Q: What does DFT (PBEsol) give for the band of the Si-Si stretch of SiH bonded to two Cl and Si (mixed with the symmetric Si-Cl stretch of Cl bonded to Si; motion of the slab's own bonds; one mode per cell) at the reacting site after the step SiH2Cl2(g) → SiHCl2* + H* (at two neighbouring top atoms (bare Si and bare Si)) on H-terminated Si(111) (apart from the reaction site) (slab model with a cell area of 1.2 nm²) (remark: the product may have lower forms)?
A: The average length of the bonds undergoing the stretching vibration is 2.343 Å.

Task: estimate the r2SCAN+rVV10 result for the band of the symmetric Si-C stretch of CH3 bonded to Si (mixed with the motion of the slab's own bonds; symmetric Si-O stretch of O bonded to two Si; one mode per cell) at the reacting site after the step O-H* + SiMe3(NMe2) → O-SiMe2(NMe2)* + CH4 on amorphous SiO$_2$ surface with 4.1 OH groups per nm² (slab model with a cell area of 1.5 nm²) (remark: one small patch, and a learned potential made the glass; the product may have lower forms).
Answer: average length of the bonds undergoing the stretching vibration 1.852 Å

Task: estimate the r2SCAN+rVV10 result for the band of the Al-O stretch of O bonded to Al and two Hf (mixed with the skeletal bend at Hf bonded to C and six O; one mode per cell) at the reacting site after the step O-H* + AlMe3 → O-AlMe2* + CH4 on hydroxylated monoclinic HfO2(-111), with 2.3 terminal OH and 2.3 bridging OH per nm² (1.3 nm² cell) (remark: the product may have lower forms).
Answer: average length of the bonds undergoing the stretching vibration 1.768 Å, longitudinal Cartesian force constant between the bonded atoms 13.8 eV/Å² and band composition (share of the assigned motion) 51 %

Task: estimate the r2SCAN+rVV10 result for the band of the C-O stretch of CO bonded to Ru (the lower in wavenumber of 2 such; one mode per cell) at the reacting site after the step Ru(chd)(CO)3 → Ru(chd)(CO)2* + CO (chd = 1,3-cyclohexadiene) on β-Si$_3$N$_4$(0001) with NH$_2$ and NH coverages of 6.0 and 6.0 nm⁻² (slab model with a cell area of 1.5 nm²) (remark: the product may have lower forms).
Answer: average length of the bonds undergoing the stretching vibration 1.163 Å and longitudinal Cartesian force constant between the bonded atoms 91.7 eV/Å²

Q: What does DFT (PBEsol) give for the band of the O-H stretch of OH bonded to two Zn (one mode per cell) at the reacting site before the step O-H* + Si(OEt)4 → O-Si(OEt)3* + EtOH on amorphous InGaZnO$_4$ surface with 6.9 OH groups per nm² (slab model with a cell area of 1.2 nm²) (remark: one small patch, and a learned potential made the glass)?
A: The average length of the bonds undergoing the stretching vibration is 0.971 Å.

Q: What does r2SCAN+rVV10 give for the band of the La-O stretch of OH bonded to two La and Mo (mixed with the antisymmetric La-O stretch of O bonded to three La and Mo; one mode per cell) at the reacting site after the step O-H* + MoO2Cl2 → O-MoO2Cl* + HCl on hydroxylated (0001) face of La$_2$O$_3$ in the hexagonal phase with an areal density of 10.0 OH per nm² (slab model with a cell area of 1.2 nm²) (remark: one of several forms of this termination; the product may have lower forms)?
A: The average length of the bonds undergoing the stretching vibration is 2.602 Å, the longitudinal Cartesian force constant between the bonded atoms is 1.6 eV/Å² and the band composition (share of the assigned motion) is 36 %.

Q: What does r2SCAN+rVV10 give for the band of the Ge-Cl stretch of Cl bonded to Ge (2 modes per cell) at the reacting site after the step MoO2Cl* → MoO2* + Cl* (earlier: MoO2Cl2 dissociates at its bond to Cl) on clean Ge(100)-p(2×2) with buckled dimers (slab model with a cell area of 1.3 nm²) (remark: the product may have lower forms)?
A: The average length of the bonds undergoing the stretching vibration is 2.181 Å and the longitudinal Cartesian force constant between the bonded atoms is 11.9 eV/Å².

Task: estimate the rev-vdW-DF2 result for the band of the C-C stretch of CH bonded to two C and Ru (mixed with the bend of CH bonded to two C and two Ru; bend of CH bonded to two C and Ru; the 2nd highest in wavenumber of 3 such; one mode per cell) at the reacting site after the step RuCp2 → C10H9Ru* + H* (RuCp2 dissociates at a C-H bond of a ring) on O/Ru(0001) at θ = 1/4 ML, hcp hollow sites, (2×2) (slab model with a cell area of 1.0 nm²) (remark: the product may have lower forms).
Answer: average length of the bonds undergoing the stretching vibration 1.436 Å

Task: estimate the DFT (PBEsol) result for the band of the symmetric N-H stretch of weakly hydrogen-bonded NH2 bonded to Al (2 modes per cell) at the reacting site after the step N-H* + N-Hf(NH2)3* → (N)2Hf(NH2)2* + NH3 (earlier: HfCl4 binds at N-H and loses Cl as HCl, then NH3 replaces the grafted group's Cl with NH2, releasing HCl (three times)) on NH$_2$/H-terminated AlN(10$\bar{1}$0) (one NH$_2$ on each surface Al, one H on each surface N) (slab model with a cell area of 0.9 nm²) (remark: the product may have lower forms).
Answer: average length of the bonds undergoing the stretching vibration 1.023 Å

Q: What does rev-vdW-DF2 give for the band of the Ti-Cl stretch of Cl bonded to Ti (one mode per cell) at the reacting site after the step HfCl4 → HfCl3* + Cl* on clean TiN(100) slab (slab model with a cell area of 1.2 nm²) (remark: the product may have lower forms)?
A: The average length of the bonds undergoing the stretching vibration is 2.358 Å.

Task: estimate the rev-vdW-DF2 result for the band of the symmetric Si-C stretch of CH3 bonded to Mo and Si (one mode per cell) at the reacting site before the step F* + SiMe3* → SiMe3F (earlier: SiMe3F dissociates at its bond to F) on pristine Mo(110) slab (slab model with a cell area of 1.1 nm²).
Answer: average length of the bonds undergoing the stretching vibration 1.929 Å

Task: estimate the rev-vdW-DF2 result for the band of the C-C stretch of CH bonded to two C (mixed with the C-C stretch of CH bonded to two C and Cu; bend of CH bonded to two C and Cu; one mode per cell) at the reacting site after the step RuCp2 → Ru(C5H5)* + C5H5* on pristine Cu(111) slab (slab model with a cell area of 0.9 nm²) (remark: the product may have lower forms).
Answer: average length of the bonds undergoing the stretching vibration 1.428 Å